[PET-OMAD-S (machine-learned potential)] trigonal Ca₃Se₂Te in P3̄m1, at 1 GPa: mean atomic volume = 26.5 Å³/atom